Computed values

formula & symmetry & theory & per-atom electron population of the occupied Hf(5d) states & E$_F$-referenced center of mass of the occupied Hf 5d partial DOS [eV] & per-atom electron population of the occupied Ti(3d) states & E$_F$-referenced center of mass of the occupied Ti 3d partial DOS [eV] & per-atom electron population of the occupied Pd(4d) states & E$_F$-referenced center of mass of the occupied Pd 4d partial DOS [eV] \\
\hline
tetragonal ordered Hf$_{0.5}$Ti$_{0.5}$Pd$_7$ & P4/mmm & DFT-r2SCAN & 2.7 & -3.32 & 2.6 & -2.59 & 9.3 & -2.72 \\